DFT results

With vdW-DF-cx, we obtain for NaBrCl2 (R-3m) a heat of formation of -1.10 eV per atom.
With HSE, we obtain for SrCa4CdS6 (C2/m) a heat of formation of -2.03 eV per atom.
Calculations on monoclinic YAcNa2TeS3 (Pm) with HSE yield a theoretical VBM–CBM gap of 2.68 eV.
With r²SCAN, we obtain for FeNi2Te3 (R-3c) an electronic density of states near the Fermi level (within about 0.4 eV) of 0.761 states/eV per atom, a spin polarization near the Fermi level of -17.55 %, a highest Γ-point phonon frequency of the simulation cell of 183.2 1/cm, a largest single-site spin moment (m_max) of 2.980 Bohr magnetons and an enthalpy of mixing ΔH_mix from the P63/mmc end members FeTe and NiTe of 15.79 meV per atom.